β-Si3N4(0001) with 6.0 NH2 and 6.0 NH per nm², then modified (added HCl: 2.7 per nm²), recoil ejection of NH4 from the surface, kick along the outward normal to the group NH4 as a whole, which has no covalent bonds to the surface and whose N lies 1.01 Å below the highest atom, 1.50 nm² cell at 0 K; r2SCAN (remark: not checked against measurements; it's an ion on the surface but leaves neutral, so this includes moving an electron); E_removal (neutral NH4 to infinite separation, unrelaxed) 5.71 eV
Si(110), with one H on each top Si atom, recoil ejection of SiH from the surface, kick along the outward normal to the group SiH as a whole, which has 3 Si-Si bonds to the surface and whose Si lies 1.22 Å below the highest atom, 1.25 nm² cell at 0 K; r²SCAN+rVV10 on r²SCAN geometries (remark: the same calculation in r2SCAN missed its lab check on differences between elements' cohesive energies); E_removal (neutral SiH to infinite separation, unrelaxed) 7.47 eV